| Crystal | Space group | Case | Method | Remark | Result |
|---|---|---|---|---|---|
| cobalt metal | No. 194 | cleavage fracture on a (0001) plane decorated with Ca_Co substitutional defects, 1 Ca per 4 primitive in-plane unit cells (planar density 4.78 × 10¹⁴ cm⁻²), electrically neutral cell, fracture plane between layers initially 1.98 Å apart | DFT-PBEsol | - | largest atomic magnetic moment (at a rigid opening of 0.25 Å) 1.67 μB; largest atomic magnetic moment (at a rigid opening of 0.45 Å) 1.73 μB; largest atomic magnetic moment (at a rigid opening of 0.57 Å) 1.75 μB; largest atomic magnetic moment (at a rigid opening of 0.65 Å) 1.76 μB; largest atomic magnetic moment (at a rigid opening of 0.9 Å) 1.79 μB; largest atomic magnetic moment (at a rigid opening of 1.4 Å) 1.81 μB |
| cobalt monosilicide | No. 198 | suspended (100)-oriented film, 3.07 nm in thickness,, 56 atomic layers, both surfaces Co/Si-terminated and cleaved 1.32 Å above the next Co/Si layer | PBEsol on rescaled r2SCAN geometries | functionals differ widely on its moments | largest atomic magnetic moment 0.21 μB; lowest atomic magnetic moment (negative if opposed to the largest) -0.06 μB; net sum of the atomic magnetic moments (per 56-atom cell) 0.34 μB |
| tungsten monocarbide | No. 187 | cleavage fracture on (01-12) planes, WC-type, cleaved between atomic layers 0.41 Å apart to give C- and W-terminated surfaces | DFT (r2SCAN) | r2SCAN probably overstates the clean faces' magnetism | largest atomic magnetic moment (at a rigid opening of 2.6 Å) 0.37 μB; largest atomic magnetic moment (at a rigid opening of 3.6 Å) 0.44 μB; largest atomic magnetic moment (rigidly separated, far apart) 0.39 μB |